HfZrCN(10-11) slab (R3m), terminated by a half layer of Zr over N
functional: r2SCAN
workfunction: 2.7 eV

CaGa<sub>2</sub>S<sub>4</sub> (Fddd), N-on-S substitution, Wyck. 32h, x/a = 0.0, y/b = 0.34, z/c = 0.5
functional: r2SCAN with HSE06 band edges
transition level ε(0/−) measured from the VBM: 0.91 eV
transition level ε(0/−) measured down from the CBM: 3.04 eV

HoRu₂SiC (Cmcm), (001)-oriented surface, a half-occupied layer of HoSi termination above Ru
functional: r2SCAN
direction-averaged surface stress (tensile positive): 1.6 N/m

Sr<sub>2</sub>Ge<sub>3</sub>O<sub>8</sub> (C2/m), Sr self-interstitial, growth conditions giving the lowest defect formation energy
functional: r2SCAN with HSE06 band edges
remark: further charges may be stable
formation energy with the Fermi level at midgap: 3.56 eV

LiClO4·3H2O (P63mc), (11-20) surface, ending in half a plane of H over half a plane of H and O, from the bulk band edges
functional: r2SCAN+rVV10
E<sub>vac</sub> − E<sub>VBM</sub>: 7.6 eV

RuPSe (P2<sub>1</sub>/c), N-on-Se substitution
functional: r2SCAN with HSE06 band edges
unpaired electron number in the q = 0 state: 1
unpaired electron number in the q = -1 state: 0.00

Fe<sub>3</sub>AlC(11-20) slab (R-3m), terminated by a half layer of Fe over FeAlC
functional: r2SCAN
outward displacement of the outermost Fe atoms relative to the slab centre: -0.21 angstrom

CuAu-I ordered In<sub>0.5</sub>Ga<sub>0.5</sub>As (P-4m2), S-on-As substitution next to interstitial H, ordered mixed crystal
functional: HSE06
total magnetic moment in charge state +2: 0 μB
total magnetic moment in charge state 0: 0 μB

BaSiO3 (C2/c), (110) surface, ending in half a plane of Ba over O, O, Ba and Si, from the bulk band edges
functional: r2SCAN
EA: 0.5 eV

ordered In<sub>0.25</sub>Al<sub>0.75</sub>P (P-43m), vacancy on the P sublattice
functional: r2SCAN with HSE06 band edges
transition level ε(−/2−) measured from the VBM: 2.35 eV
transition level ε(−/2−) measured down from the CBM: 0.06 eV

3R-WSe<sub>2</sub>
functional: r2SCAN+rVV10 with HSE06 band edges
p-type limit of E<sub>F</sub> − E<sub>V</sub>: -1.63 eV
n-type doping limit (E<sub>CBM</sub> − E<sub>F</sub>): -0.86 eV

GeAt4O12 (P-1), O vacancy, site 2i at 0.16 0.24 0.88, in equilibrium with the phases into which the crystal would decompose
functional: r2SCAN with HSE06 band edges
remark: further charges may be stable
defect formation energy of the +2 charge state for E<sub>F</sub> at the valence band edge: -1.65 eV
defect formation energy of the +1 charge state for E<sub>F</sub> at the valence band edge: -0.28 eV
defect formation energy of the 0 charge state for E<sub>F</sub> at the valence band edge: 0.89 eV

orthorhombic YF3 (Pnma), interstitial Y
functional: HSE06
PL band width W(300 K) for hole capture by the +2 state: 0.81 eV

MnPdTeO6 (P-31c), (0001) surface, ending in half a plane of Mn over 3 O
functional: r2SCAN+U
surface formation energy: 0.8 J/m2

ordered CaBr<sub>1.5</sub>Cl<sub>0.5</sub> (C2/m)
functional: r2SCAN+rVV10
layer exfoliation energy: 9.7 meV/Å^2
exfoliation energy E<sub>exf</sub>: 49 meV atom⁻¹
single-layer ionization energy (IE): 8.03 eV
monolayer electron affinity χ: 2.39 eV
out-of-plane distance between a layer's outermost nuclei: 3.40 angstrom

HfSiO<sub>4</sub>, migration of the N<sub>O</sub>–V<sub>O</sub> pair, zircon-type, charge state +1
functional: CCSD(T) embedded in RPA+
remark: In r2SCAN a form with the empty site further from the guest, or the host further rearranged, lies up to 0.4 eV below the lowest compact form; this method missed its lab check
migration barrier along [1 0 0]: 2.25 eV

LaCoGe<sub>3</sub>(1 0 1) slab (I4mm), terminated by La over Ge
functional: r2SCAN
workfunction: 2.1 eV

Mg<sub>2</sub>ZnSeS<sub>2</sub> (Cmc2<sub>1</sub>), vacancy on the Zn sublattice, growth conditions giving the lowest defect formation energy
functional: r2SCAN with HSE06 band edges
defect formation energy of the -2 charge state for E<sub>F</sub> at the valence band edge: 5.71 eV

InGaZnO<sub>4</sub> (P2/m), Ga antisite on the Zn site next to a Hf-on-In substitution, ordered mixed crystal
functional: HSE06
binding energy E<sub>b</sub> (E<sub>F</sub> at the VBM, isolated defects minus complex): -0.23 eV
binding energy E<sub>b</sub> (E<sub>F</sub> at midgap, isolated defects minus complex): -0.23 eV
binding energy E<sub>b</sub> (E<sub>F</sub> at the CBM, isolated defects minus complex): -0.23 eV
binding energy E<sub>b</sub> (neutral pair from neutral constituents, isolated defects minus complex): -0.23 eV

Sr2Si2Se5 (P21/c), P on Se's site, site 4e at 0.09 0.08 0.94
functional: r2SCAN+rVV10 with HSE06 band edges
unpaired electron number in the q = +1 state: 0.00
unpaired electron number in the q = 0 state: 1
unpaired electron number in the q = -1 state: 0.00

Ir<sub>3</sub>Si<sub>5</sub> (P2<sub>1</sub>/c), In-on-Si substitution, 4e Wyckoff site, (x, y, z) = (0.45, 0.22, 0.31)
functional: DD-RSH-CAM
transition level ε(0/−) measured from the VBM: 0.01 eV
transition level ε(0/−) measured down from the CBM: 1.30 eV

wolframite-type ScTaO<sub>4</sub>(0 0 1) slab, terminated by O over O and ScTa, from the bulk band edges
functional: HSE06
EA: 2.4 eV

MnIr<sub>2</sub>Te<sub>6</sub>(1 0 0) slab (C2/m), terminated by Te over Ir
functional: r2SCAN
direction-averaged surface stress (tensile positive): 1.2 N/m

monoclinic ZrO2 (P21/c), Cl on O's site next to interstitial F
functional: PBE0
remark: F_i can rearrange into a lower defect
binding energy E<sub>b</sub> ((Cl<sub>O</sub>-F<sub>i</sub>) (q = 0) formed from Cl<sub>O</sub> (q = +1) + F<sub>i</sub> (q = -1), isolated defects minus complex): 0.83 eV
binding energy E<sub>b</sub> ((Cl<sub>O</sub>-F<sub>i</sub>) (q = -1) formed from Cl<sub>O</sub> (q = 0) + F<sub>i</sub> (q = -1), isolated defects minus complex): 0.71 eV